Simulation summary

Hf3W3C4Si2 (P3m1); HSE06 hybrid DFT; electronic DOS in a window of about ±0.4 eV centered on the Fermi energy: 0.338 states/eV per atom